Calculated properties

Within r²SCAN, MnCr2Co3 in No. 12 is found to have a density of 8.930 g/cc, a mean nearest-neighbor separation of 2.414 Å, a cell parameter a of 7.837 Å, a unit cell dimension b of 3.435 Å, a unit cell dimension c of 4.922 Å and a conventional unit-cell parameter β of 109.5 degrees.
Within PBEsol, TiNiCu in No. 63 is found to have a density of 7.605 g/cc, a mean nearest-neighbor separation of 2.517 Å, a cell parameter a of 2.640 Å, a unit cell dimension b of 13.39 Å, a unit cell dimension c of 4.204 Å and a mean bond length between the Ni site and its 12 nearest neighbours of 2.566 Å.
Ca5Al4Sn in No. 123 was studied in r²SCAN, where its density equals 2.718 g/cc, its mean nearest-neighbor separation equals 3.209 Å, its cell parameter a equals 3.738 Å, its unit cell dimension c equals 18.67 Å and its mean bond length between the Al site and its 14 nearest neighbours equals 3.428 Å.
In the lab, SrCu2SiS4 (trigonal) shows a density of 3.825 g/cm³ (from X-ray cell). Within r²SCAN, SrCu2SiS4 in No. 121 is found to have a density of 3.905 g/cc, a mean nearest-neighbor separation of 2.293 Å, a cell parameter a of 6.213 Å, a unit cell dimension c of 8.174 Å and a mean bond length between the S site and its 2 nearest neighbours of 2.254 Å.
Within r²SCAN, TiNbCo4 in P4122 (remark: doubtful) is found to have a density of 8.212 g/cc, a mean nearest-neighbor separation of 2.500 Å, a cell parameter a of 6.728 Å and a unit cell dimension c of 6.727 Å.
Within r²SCAN, Mg3ZnSeTe3 in No. 156 is found to have a density of 4.087 g/cc, a mean nearest-neighbor separation of 2.660 Å, a cell parameter a of 4.412 Å, a unit cell dimension c of 14.46 Å and a mean bond length between the Mg site and its 4 nearest neighbours of 2.717 Å.
CaP2O4 in No. 139 was studied in r²SCAN, where its density equals 3.308 g/cc, its mean nearest-neighbor separation equals 1.861 Å, its cell parameter a equals 3.035 Å and its mean bond length between the P site and its 6 nearest neighbours equals 2.199 Å.
Within HSE06+D3, CSe2 in No. 62 is found to have a density of 2.809 g/cc, a mean nearest-neighbor separation of 1.688 Å, a cell parameter a of 9.269 Å, a unit cell dimension b of 7.167 Å, a unit cell dimension c of 6.050 Å and a d_avg (Se site to first-shell neighbours) of 1.688 Å.